First-principles data

amorphous multicomponent oxide with In, Ga and Zn cations in a mole ratio of 1:4:1, O atom (bonded to 1 In, 2 Ga and 1 Zn at 1.95 to 2.33 Å), quenched, defect-free, sample ID 7 by HSE06 on r2SCAN geometries (remark: such values missed their lab check; a learned potential made the glass) → NQCC C_Q for ¹⁷O 1.48 MHz
amorphous indium-gallium oxide (1:2 In:Ga), O atom (bonded to 1 In and 2 Ga; 3.85 Å from the defect) at interstitial H (charge -1; as a hydroxyl; nearest metals Ga at 2.3 Å, In at 2.5 Å, In at 2.5 Å, In at 2.8 Å and Ga at 3.1 Å) by HSE06 on r2SCAN geometries (remark: such values missed their lab check; a learned potential made the glass; metals trap two of the electrons, and in HSE06 such forms are almost never as stable as charge +1; includes a lasting rearrangement of the glass) → NQCC C_Q for ¹⁷O -5.52 MHz
amorphous-phase In₂O₃, O atom (bonded to 4 In; 3.80 Å from the defect) at interstitial H (charge -1; as H on metal; nearest metals In at 1.9 Å, In at 2.1 Å, In at 2.9 Å, In at 3.3 Å and In at 3.4 Å) by r²SCAN (remark: such values missed their lab check; a learned potential made the glass; usually not the lowest form at this charge) → NQCC C_Q for ¹⁷O 2.31 MHz, quadrupole asymmetry parameter η 0.38
amorphous multicomponent oxide with In, Ga and Zn cations in a mole ratio of 3:1:1, O atom (bonded to 4 In at 2.11 to 2.61 Å), quenched, defect-free, sample ID 7 by HSE06 on r2SCAN geometries (remark: such values missed their lab check; a learned potential made the glass) → NQCC C_Q for ¹⁷O 4.13 MHz